Simulation summary

TlPbNpBr6 (Cc)
functional: r²SCAN+rVV10
m_h* along a: 25 m₀

Y3Mg3RhPd2 (P-62m)
functional: r2SCAN meta-GGA
V_zz(Y): 0.70 ×10²¹ V/m²
η_Q(Y): 0.35
V_zz(Mg): 0.70 ×10²¹ V/m²
η_Q(Mg): 0.56
magnitude of the Mg quadrupole coupling constant: 3.39 MHz
highest-frequency Mg NQR line: 0.963 MHz

CsRb2Sn2F7 (C2/m)
functional: r2SCAN meta-GGA
electron effective mass for density of states calculations: 0.78 m₀
effective density of states in the conduction band at 300 K: 1.7e+19 per cm³
gap to the next-higher conduction band: 1.36 eV
hole eff. mass: 1.5 m₀
hole DOS effective mass: 1.5 m₀
VB effective density of states at 300 K: 4.5e+19 per cm³

La2RuPd (Amm2), 99Ru nuclear gamma resonance (NGR) spectrum
functional: r2SCAN meta-GGA
Ru isomer shift δ (vs. Ru metal): -0.29 mm/s
quadrupole coupling eQV_zz at the Ru site: 0.49 mm/s
V_zz(Ru): 6.33 ×10²¹ V/m²
η_Q(Ru): 0.87

ZrMn3 (P1)
functional: r2SCAN meta-GGA
mean atomic volume: 16.0 Å³/atom

Na2PbGeCl6 (R3)
functional: r²SCAN+rVV10
electron effective mass for density of states calculations: 5.0 m₀
effective density of states in the conduction band at 300 K: 2.8e+20 per cm³
gap to the next-higher conduction band: 0.00 eV
hole eff. mass: 1.1 m₀
hole DOS effective mass: 1.1 m₀
VB effective density of states at 300 K: 2.8e+19 per cm³

BaPr2MnS5 (I4/mcm)
functional: r2SCAN meta-GGA
net magnetisation without the 4f contribution: 0.00 μB per formula unit

DyCrO4 (I4122)
functional: r²SCAN+U shifted to the HSE06 gap
long-wavelength refractive index: 2.16
high-frequency relative permittivity: 4.65
real part of the complex refractive index at 589 nm: 2.50
birefringence Δn at long wavelengths: 0.178
refractive-index anisotropy at 589 nm: 0.161
direct absorption edge (α = 1 μm⁻¹): 2.32 eV

HfSbAs (P4/nmm)
functional: r2SCAN meta-GGA
As 4s electron count per atom (filled states): 1.6
arsenic 4s band centre (filled states only, Fermi level at zero): -11.41 eV
As 4p electron count per atom (filled states): 3.4
arsenic 4p band centre (filled states only, Fermi level at zero): -4.08 eV

LaMgGeF (P4/nmm)
functional: r2SCAN meta-GGA
electron eff. mass (ab plane): 0.23 m₀
electron effective mass along the c axis: 1.5 m₀

BaPt2In5 (Immm)
functional: r2SCAN meta-GGA
bulk elastic modulus: 68 GPa

RbK2PbF8 (P2/m)
functional: r²SCAN shifted to the HSE06 gap
direct absorption edge (α = 1 μm⁻¹): 4.58 eV
calculated excess of the optical onset over the energy gap: 0.28 eV
direct absorption edge (α = 10 μm⁻¹): 4.75 eV
absorption coefficient at 589 nm from direct transitions: 0.00 per μm
limiting efficiency of a 0.5-micrometre-thick solar cell based on the direct absorption spectrum: 0.0 %

LaZnGa2 (Cmcm)
functional: r2SCAN meta-GGA
(ρλ)_max (worst transport axis): 24.5 ×10⁻¹⁶ Ω m²

Ba3Al2Sn3 (Cmcm)
functional: r2SCAN meta-GGA
V_zz(Al): 0.57 ×10²¹ V/m²
η_Q(Al): 0.01
magnitude of the Al quadrupole coupling constant: 2.02 MHz
highest-frequency Al NQR line: 0.607 MHz

Rb3AgS2 (Ibam)
functional: r²SCAN+rVV10
ΔH_f: -0.97 eV per atom

Zr3Rh4Zn (R-3m)
functional: r2SCAN meta-GGA
small-sphere absorption in water over the 400–700 nm range: 11 μm²/μm³
small-sphere absorption in water over the 700–1350 nm range: 8.1 μm²/μm³

ScRhGa3 (Pm-3m)
functional: r2SCAN meta-GGA
rigidity modulus: 57.1 GPa
elastic modulus: 149 GPa
transverse contraction ratio: 0.30
density: 7.39 g/cc
bulk modulus: 125 GPa
universal anisotropy: 0.50

Ti6FeTe2 (P-62m)
functional: r2SCAN meta-GGA
nearest-neighbour Ti–Fe distance: 2.45 Å
nearest-neighbour Ti–Te distance: 2.81 Å

SrRu2O8 (C2/c)
functional: r2SCAN meta-GGA
DOS(E_F): 0.53 per eV per atom

Ni5Ge3 (Cmmm)
functional: r2SCAN meta-GGA
Ni 3d partial density of states at the Fermi level per eV per Ni atom: 0.50
Ge 4s partial density of states at the Fermi level per eV per Ge atom: 0.060
Ge 4p partial density of states at the Fermi level per eV per Ge atom: 0.24

C2H7ClN4S (P21/c)
functional: r²SCAN+SOC
magnitude of the valence-band spin splitting: 0.00 meV
valence-band spin-splitting coefficient α: 0.00 eV Å
SOC-induced conduction-band spin splitting: 0.00 meV
conduction-band spin-splitting coefficient α: 0.00 eV Å

NiMnSe4 (P2/m)
functional: r²SCAN+rVV10
nearest-neighbour Ni–Se distance: 2.39 Å
nearest-neighbour Mn–Se distance: 2.46 Å

Yb7Al5Ge8 (C2/m)
functional: r2SCAN meta-GGA
average Yb Bader charge: 1.35 e
average Al Bader charge: 1.18 e
average Ge Bader charge: -1.91 e

TlAs4O6Br (P6/mmm)
functional: r²SCAN+rVV10
average Tl Bader charge: 0.86 e
average As Bader charge: 1.76 e
average O Bader charge: -1.20 e
average Br Bader charge: -0.70 e

C10H12O4S (P21)
functional: r²SCAN+rVV10 shifted to the HSE06 gap
long-wavelength refractive index: 1.69
high-frequency relative permittivity: 2.86
real part of the complex refractive index at 589 nm: 1.72
birefringence Δn at long wavelengths: 0.135
refractive-index anisotropy at 589 nm: 0.152
V-number: 32

Bi2CuPaS6 (R3)
functional: HSE06 hybrid DFT
calculated energy gap: 2.31 eV

Ti2AuAl3 (R-3m)
functional: r2SCAN meta-GGA
rigidity modulus: 83.9 GPa
elastic modulus: 207 GPa
transverse contraction ratio: 0.23
density: 6.42 g/cc
bulk modulus: 126 GPa
universal anisotropy: 0.09

CaMoON2 (P1)
functional: r2SCAN meta-GGA
hole mass 16° off the bc-plane normal: 0.75 m₀
effective mass of holes at an angle of 28° to [01−1]: 0.96 m₀
effective mass of holes at an angle of 3° to [111]: 21 m₀

C11H10AgN3O3 (P2/c)
functional: r²SCAN+rVV10
stiffness matrix element C44: 3.9 GPa
stiffness matrix element C55: 13.0 GPa
stiffness matrix element C66: -0.2 GPa
stiffness matrix element C15: 6.2 GPa
stiffness matrix element C25: -1.6 GPa
stiffness matrix element C35: 5.8 GPa

Ca3PdSn3Bi2 (P-62m)
functional: r²SCAN+rVV10
spectral reflectance R(λ) at 450 nm: 54 %
spectral reflectance R(λ) at 550 nm: 50 %
spectral reflectance R(λ) at 633 nm: 47 %
spectral reflectance R(λ) at 650 nm: 46 %

La3AtO7 (Cmcm)
functional: r²SCAN shifted to the HSE06 gap
direct absorption edge (α = 1 μm⁻¹): 2.99 eV
calculated excess of the optical onset over the energy gap: 0.09 eV
direct absorption edge (α = 10 μm⁻¹): 3.69 eV
absorption coefficient at 589 nm from direct transitions: 0.00 per μm
limiting efficiency of a 0.5-micrometre-thick solar cell based on the direct absorption spectrum: 4.4 %

Cs2NaCoH6 (P-3m1)
functional: r2SCAN meta-GGA
average Cs Bader charge: 0.80 e
average Na Bader charge: 0.82 e
average Co Bader charge: 0.46 e
average H Bader charge: -0.48 e